DFT results

Q: What does DFT-PBEsol give for ordered Ba$_{0.5}$Sr$_{0.5}$ZrO$_{3}$ (Fm$\bar{3}$m) (remark: doubtful)?
A: The harmonic average of the effective mass of holes over crystal directions is 1.196 m_e.

Task: estimate the DFT-PBE result for Cs2AgAuO2 (Amm2) (2 + 2 superlattice) (remark: doubtful).
Answer: harmonic average of the effective mass of holes over crystal directions 2.526 m_e